Computed values

* non-crystalline SiO2 carrying 4.1 OH per nm² of surface, Cl atom (in ClHSi; bonded to Si) of the adsorbed product of the step O-H* + O-SiHCl2* → (O)2SiHCl* + HCl (earlier: SiHCl3 binds at O-H and loses Cl as HCl), adsorbed at a surface density of 0.69 × 10¹⁴ per cm²: HSE06 ΔSCF on r2SCAN+rVV10 geometries (remark: not checked against measurements; one small patch, and a learned potential made the glass; the surface is metastable, as it has a lower form; the product may have lower forms) ΔBE(Cl 2p3/2) vs. Cl bonded to Si in SiHCl3(g) -0.62 eV
* clean Ru(0001), Cl atom (bonded to 3 Ru of the surface; one of 2 alike) of reacted WCl5 (split into Cl3W (on Ru) and 2 × Cl (on Ru)), adsorbed at a surface density of 0.99 × 10¹⁴ per cm²: r2SCAN ΔSCF on r2SCAN+rVV10 geometries (remark: not checked against measurements; other products may be lower) Cl 2p3/2 BE shift (after adding the work function of the surface without adsorbates, reference: Cl attached to H in HCl vapor) -3.57 eV, initial-state contribution to the Cl 2p3/2 core-level shift relative to Cl bonded to H in gas-phase HCl, with the work function of the adsorbate-free surface added 1.00 eV, Cl 2p3/2 core-level shift minus its initial-state part, both relative to Cl bonded to H in gas-phase HCl and with the adsorbate-free surface work function added -4.57 eV
* Ir(111)-(2×2)-O (θ = 1/4, fcc sites), Cl atom (bonded to 2 Ir of the surface) of reacted SiMeCl3 (split into CH3Cl2Si (on Ir and O) and Cl (on Ir)), adsorbed at a surface density of 0.98 × 10¹⁴ per cm²: RPBE ΔSCF on r2SCAN+rVV10 geometries (remark: not checked against measurements; other products may be lower) core-level Cl 2p3/2 binding-energy shift (relative to Cl bonded to Si in gaseous SiMeCl3, after adding the adsorbate-free surface's work function) -2.53 eV
* pristine C54 TiSi2(001), Cl atom (bonded to Al, and to Ti of the surface) of intact adsorbed AlMe2Cl, adsorbed at a surface density of 0.64 × 10¹⁴ per cm²: RPBE ΔSCF on r2SCAN+rVV10 geometries (remark: not checked against measurements; the thin slab distorts; the surface is metastable, as it has a lower form; at best metastable, as a reacted form is lower) core-level Cl 2p3/2 binding-energy shift (relative to Cl bonded to Al in gaseous AlMe2Cl, after adding the adsorbate-free surface's work function) -2.23 eV
* bare Pnma-NiSi(010) (shortest cell edge along b), Cl atom (bonded to Si of the surface) of reacted SiMeCl3 (split into CH3Cl2Si (on Ni and Si) and Cl (on Si)), adsorbed at a surface density of 0.89 × 10¹⁴ per cm²: PBEsol ΔSCF on r2SCAN+rVV10 geometries (remark: not checked against measurements; the thin slab distorts; the surface is metastable, as it has a lower form; other products may be lower) core-level Cl 2p3/2 binding-energy shift (relative to Cl bonded to Si in gaseous SiMeCl3, after adding the adsorbate-free surface's work function) -2.78 eV
* hydroxylated monoclinic HfO2(-111), with 2.3 terminal OH and 2.3 bridging OH per nm², Cl atom (bonded to Si, and to Hf of the surface; Cl-Si 2.32 Å, Cl-surface Hf 2.68 Å) of intact adsorbed Si(nPr)Cl3, coverage 0.76 per nm²: PBEsol ΔSCF on r2SCAN+rVV10 geometries (remark: not checked against measurements; at best metastable, as a reacted form is lower) core-level Cl 2p3/2 binding-energy shift (relative to Cl bonded to Si in gaseous Si(nPr)Cl3) -2.21 eV
* bare wurtzite ZnO(10-10), Cl atom (in Cl3Hf; bonded to Hf) of the adsorbed product of the step HfCl4 → HfCl3* + Cl*, coverage 0.75 per nm²: PBEsol ΔSCF on r2SCAN+rVV10 geometries (remark: not checked against measurements; the product may have lower forms) ΔBE(Cl 2p3/2) vs. Cl bonded to Hf in HfCl4(g) -1.41 eV
* O-covered Mo(110) (0.50 ML, threefold sites, 2×1), Cl atom (in Cl4Mo; bonded to Mo, and to 3 Mo of the surface) of reacted MoCl5 (split into Cl4Mo (on Mo and O) and Cl (on Mo)), adsorbed at a surface density of 0.89 × 10¹⁴ per cm²: RPBE ΔSCF on r2SCAN+rVV10 geometries (remark: not checked against measurements; other products may be lower) Cl 2p3/2 BE shift (after adding the work function of the surface without adsorbates, reference: Cl attached to H in HCl vapor) -3.39 eV